Calculated properties

Crystal  Symmetry  Functional  Result
CCeI  C2/m  HSE06 hybrid DFT  largest magnitude of the magnetisation integrated over one Ce-centred atomic sphere 0.94 μ_B
BaNi2(PO4)2  R-3  r2SCAN+U  electron band mass 49.00 m0
intermetallic ZrTi5Ru6  Immm  r2SCAN meta-GGA  real relative permittivity (n² − k²) at 633 nm 20; ε″(633 nm) 36
GeNi6Sb  P4/mmm  r2SCAN meta-GGA  Ni 3d orbital occupancy per atom 8.9; EF-referenced center of mass of the occupied Ni 3d partial DOS -2.14 eV; Ge 4s orbital occupancy per atom 1.5; EF-referenced center of mass of the occupied Ge 4s partial DOS -10.04 eV; Ge 4p orbital occupancy per atom 3.1; EF-referenced center of mass of the occupied Ge 4p partial DOS -5.08 eV
potassium iridium vanadium oxide (KIrV2O8)  C2/m  r2SCAN meta-GGA  density of states at the Fermi level with spin-orbit coupling 0.18 per eV per atom; E_coh (SOC) 5.27 eV/atom
intermetallic Sr2AgGa4Sn3  P-4m2  r2SCAN meta-GGA  free-carrier plasma frequency 4.07 eV; Fermi velocity vF (rms) 7.04 ×10⁵ m/s; λ × ρ0 23.8 ×10⁻¹⁶ Ω m²; minimum plasma energy ħω_p 1.32 eV; maximum plasma energy ħω_p 4.90 eV; ρ0λ along the best axis 17.0 ×10⁻¹⁶ Ω m²
ruthenium aluminum germanide (Ru4Al3Ge)  Pmmm  r2SCAN meta-GGA  λ at the reflectance dip 610 nm; reflectivity at the dip wavelength 22 %
C14H13PS  P21  r2SCAN+rVV10  C 2p orbital occupancy per atom 3.1; H 1s orbital occupancy per atom 0.7; occupied H 1s band centre relative to the VBM -5.59 eV; P 3p orbital occupancy per atom 2.6; S 3p orbital occupancy per atom 4.7; occupied S 3p band centre relative to the VBM -0.89 eV